Calculated properties

ZnMg<sub>3</sub>O<sub>4</sub> (Cm, no. 8), Mg 2p3/2 core electrons | hybrid DFT (HSE06) | BE relative to the VBM 46.73 eV
Cd3ZnSe4 (P-43m), Zn 2p3/2 core level | hybrid DFT (HSE06) | BE relative to the VBM 1018.16 eV